DFT results

We ran r2SCAN on the Cu(111)/OsSi(110) interface (fcc/CsCl structure) (listed from the bottom up, matched at 18:8 surface cells, strained by up to 1.5%, close-packed rows parallel) (remark: an idealized interface) and found that its interlayer spacing (between the lower Cu and the upper OsSi) is 2.23 Å, its shortest Cu-Si distance (between the lower Cu and the upper OsSi) is 2.36 Å and its shortest Cu-Os distance (between the lower Cu and the upper OsSi) is 2.54 Å.

When a Cr substitutional on C in 4H-silicon carbide (4H polytype, quasi-cubic (k) C site, charge +1, 3 unpaired electrons, Cr relaxed off the site, like an interstitial beside a vacancy, no free-carrier scattering, averaged over directions) is calculated with PBEsol (partly with r2SCAN force constants) + T-matrix and Boltzmann transport (remark: the same calculation in r2SCAN missed its lab check on dopants that give free carriers; the defect's scattering is probably a little low; leaves out scattering by the defect's spin or reorientation; from a small supercell, whose images affect the defect strongly), the threshold defect concentration (lowering the lattice thermal conductivity at 300 K by 10%) is 1.7e+18 cm⁻³ and the threshold defect concentration (lowering the lattice thermal conductivity at 300 K by 50%) is 2.9e+19 cm⁻³.